When In₂SnO₄ in P42₁2, No. 90 is calculated with r²SCAN+rVV10, the mass density is 6.54 g/cm^3 and the cohesive energy of the solid is 4.53 eV/atom.
When Sc₃InSe₆ in C2/m, No. 12 is calculated with r²SCAN+rVV10, the volume is 25.2 Å3/atom.
We ran HSE06 on IrSbP in P2₁2₁2, No. 18 and found that its computed band gap is 0.69 eV.
When YMo₂N₅ in Cmcm, No. 63 is calculated with r²SCAN, the formation energy per atom is -0.91 eV/atom.
We ran r²SCAN+rVV10 on CuCoSe2 in R3m and found that its formation energy per atom is -0.22 eV/atom.
When Ti₅Te₆ in C2/c, No. 15 is calculated with r²SCAN+rVV10 (remark: the magnetic order is undecided), the magnetic moment is 0.00 Bohr magnetons per atom.
We ran a test of r²SCAN+rVV10's magnetic order (no splitting calculated) on ordered Cs₀.₅Rb₀.₅Cu₂F₆ in P2₁, No. 4 (remark: not an altermagnet) and found that its average altermagnetic spin splitting (HSE06) is 0.000 eV.
When Zr₂CuSi in I-4m2, No. 119 is calculated with r²SCAN (remark: the magnetic order is undecided), the maximum local magnetic moment is 0.23 μB, the J_s is 0.00 T, the unsigned degree of spin polarisation at E_F is 0.00 % and the E(lowest non-FM order) − E(FM) is -1 meV per magnetic atom.